{"formula": "monoclinic HfO₂", "case": "defect pair of Hf-site Al and Hf-site Ta (Al_Hf–Ta_Hf), in the q = 0 charge state", "xc": "r2SCAN meta-GGA", "remark": "such values missed their lab check, which had only other elements", "initial-state Hf 4f binding-energy shift from the perfect crystal (one atom 3.1 Å from the defect's centre) [eV]": 0.25, "initial-state Hf 4f binding-energy shift from the perfect crystal (one atom 4.3 Å from the defect's centre) [eV]": -0.13}